First-principles data

formula  symmetry  case  theory  remark  result  experiment
γ-H4NI  -  Te(I), substituted fraction x = 1/8  DD-r²SCANH  doubtful  theoretical max. energy gap near EF 2.580 eV  -
(010) monoclinic ZrGeO4 surface  P2_1/c  film thickness 7.0 Å  DFT (LDA)  doubtful: it includes the strain energy of another functional's geometry  E_surf 1.54 J/m^2  -
tetragonal In2Mg4N  I4_1/amd  -  optB88-vdW  -  DOS within ~0.4 eV of EF 0.174 states/eV per atom  -
Sc2CrH6  Fm-3m  V substituting for Cr, 1 in 4  AM05  -  M_tot per cell 1 μ_B; highest spin moment of any atom 0.619 μ_B  -
orthorhombic RhMg2Sr  Cmcm  -  DFT-PBEsol  without LO-TO splitting  top zone-centre optical mode 274 1/cm  -
orthorhombic AlHf3N  Cmcm  -  TASK  -  DOS within ~0.4 eV of EF 0.417 states/eV per atom  -
InGa3As4  Pm  -  EV93  -  theoretical max. energy gap near EF 0.505 eV; theoretical energy gap between occupied and unoccupied states 0.505 eV  In0.25Ga0.75As (alloy, F-43m): band gap 1.18 eV (film, strained on GaAs, optical measurement)
CuO2Br  -  (11-20) film, about 9 Å thick (on the ordered crystal's own axes)  DFT-PBEsol  -  DOS within ~0.2 eV of EF 0.759 states/eV per atom; spin polarisation in the vicinity of the Fermi level -1.04 %; highest spin moment of any atom 0.219 μ_B  -
ThSi2  P6/mmm  neutral Si interstitial, 24-atom cell, Si-rich  r²SCAN+SOC  doubtful: it includes the strain energy of another functional's geometry  defect formation enthalpy ΔHf 3.87 eV  -
K2Li2RhO4  C2/m  F substituting for O (3-fold site), 1 in 16  MS1  -  M_tot per cell 3 μ_B; highest spin moment of any atom 0.582 μ_B  -
monoclinic Ga5CuFeBa  C2/m  -  DFT-HSE06  -  magnetic moment per atom 0.33 Bohr magnetons per atom  -
moncheite (PtTe2)  -  Zr(Pt), substituted fraction x = 1/9  DFT-PBEsol  -  a-axis lattice constant 4.025 Å; cell length c 5.376 Å; mean distance between the dopant and its 6 nearest neighbours 2.844 Å; ΔV/V (per-atom volumes) 2.751 %  -
cubic LuF3  Pm-3m  O(F), substituted fraction x = 1/24  optB88-vdW  -  theoretical max. energy gap near EF 5.295 eV; theoretical energy gap between occupied and unoccupied states 0.000 eV  -
rhombohedral CuSr2O2At  R-3m  Ni(Cu), substituted fraction x = 1/4  RS-DDH  -  theoretical energy gap between occupied and unoccupied states 3.125 eV; M_tot per cell 1 μ_B; highest spin moment of any atom 0.937 μ_B  -
CuGeP2  I-42d  (110) surface, 3.7 Å film  r²SCAN+D3(BJ)  -  work function 5.46 eV  -
tetragonal V2TiTaSi2  P4mm  -  DFT-HSE06  -  theoretical energy band gap 0.00 eV  -